First-principles data

At the r²SCAN ΔSCF on r²SCAN+rVV10 geometries level, a surface Ru atom (bonded to 9 Ru, and to N of the adsorbate; 1.2 Å below the adsorbate-free surface's top heavy atom) beside reacted NF3 (split into FN (on Ru) and 2 × F (on Ru)) on Ru(0001), with a quarter layer of O in hcp hollows (2×2) (coverage 0.99 per nm²) (remark: its lab check passed, but had no case like this; other products may be lower) shows a Ru 3d5/2 core-level binding energy relative to E<sub>F</sub> (calibrated against one experimental peak) of 279.67 eV, a ΔBE(Ru 3d5/2) vs. the substrate peak of -0.33 eV, an initial-state Ru 3d5/2 chemical shift referenced to the substrate signal of -0.26 eV and a final-state component of the Ru 3d5/2 CLS (referenced to the substrate line) of -0.07 eV.

According to r²SCAN ΔSCF on r²SCAN+rVV10 geometries, a surface Ru atom (bonded to H, 6 Al and 4 Ru, and to Si of the adsorbate; 0.1 Å above the adsorbate-free surface's top heavy atom; one of 2 alike) beside reacted SiH3 (split into SiH (on Ru) and 2 × H (on Ru)) on clean (110)-oriented RuAl surface (θ = 1.00 nm⁻²) (remark: its lab check passed, but had no case like this; its calibration, in a metal, may not carry over; other products may be lower) has a Ru 3d5/2 core-level binding energy relative to E<sub>F</sub> (calibrated against one experimental peak) of 279.06 eV.

According to RPBE ΔSCF on r²SCAN+rVV10 geometries, a Ru atom (in a molecule with no bond to the surface; bonded to 10 C) of intact adsorbed Ru(EtCp)2 on clean (110)-oriented NiAl surface (θ = 1.08 nm⁻²) (remark: its lab check passed, but had no case like this; its calibration, in a metal, may not carry over; the hole is probably overscreened in this small cell; a charge-transfer final state, so the main line may lie higher; less sure for a transition metal in a compound) has a Ru 3d5/2 core-level binding energy relative to E<sub>F</sub> (calibrated against one experimental peak) of 280.16 eV.